Calculated properties

rSCAN run on B2 NiAl [Pm-3m], at 12 GPa finished: density of states within about 0.2 eV of the Fermi level = 0.373 states/eV per atom, mean Fermi velocity = 7.899 10⁵ m/s
PBE run on NbAu [P4/nmm], using the NbW cell parameters finished: density of states within about 0.2 eV of the Fermi level = 0.664 states/eV per atom
PBEsol run on TaNbSi₂ [R3̄m] finished: density of states within about 0.2 eV of the Fermi level = 0.635 states/eV per atom
PBE run on FeMn₂CSn [P4/mmm], external pressure of 2 GPa finished: density of states within about 0.2 eV of the Fermi level = 0.912 states/eV per atom, spin polarisation near the Fermi level = -13.40 %, largest spin moment on one atom = 1.306 μB
PBE run on Pt₄SiGe₃ [Pm] finished: density of states within about 0.2 eV of the Fermi level = 0.240 states/eV per atom
LDA run on MnFePd3Pt3 [P2/m], on the lattice of MnFePd3Ni3 finished: density of states within about 0.2 eV of the Fermi level = 0.910 states/eV per atom, spin polarisation near the Fermi level = -6.96 %, largest spin moment on one atom = 3.365 μB
RPBE run on TiMn₅Sn₂ [Amm2], +3% equibiaxial strain in (100) (remark: doubtful) finished: density of states within about 0.2 eV of the Fermi level = 0.929 states/eV per atom, spin polarisation near the Fermi level = -4.06 %, largest spin moment on one atom = 2.700 μB
LDA run on Ti₃Mn₃InP [Amm2] finished: density of states within about 0.2 eV of the Fermi level = 0.795 states/eV per atom, spin polarisation near the Fermi level = -7.54 %, largest spin moment on one atom = 0.316 μB